compound, space group, case, theory, result
spinel CdAl2O4, #227, uniaxially strained by +0.8% along [001], GGA-PBEsol, lowest optical phonon at the zone centre (negative if imaginary) 136.0 cm⁻¹; mean electronic relative permittivity 3.753; long-wavelength refractive index (mean over directions) 1.937; birefringence (extraordinary less ordinary index) 0.005
cubic SrMgPt6O8, #200, -, MACE-MPA-0 (machine-learned potential), lowest optical phonon at the zone centre (negative if imaginary) 94.62 cm⁻¹
monoclinic ordered BiSc0.5In1.5N3, #5, -, rSCAN, hole mass (harmonic mean over directions) 0.316 m_e
InS, -, "sheet, in the InSe lattice", HSE, calculated smallest direct gap 2.264 eV
tetragonal La2LuFeO6, #123, at 5 GPa, GGA-PBEsol, volume 12.6 Å³ per atom
orthorhombic HfSn2SiO8, #47, -, r²SCAN, calculated band gap 2.38 eV
InGaSeTe, -, sheet, PBE0@PBE, calculated smallest direct gap 1.788 eV
triclinic ScInSiGeO7, #1, -, PBE0, calculated smallest direct gap 5.889 eV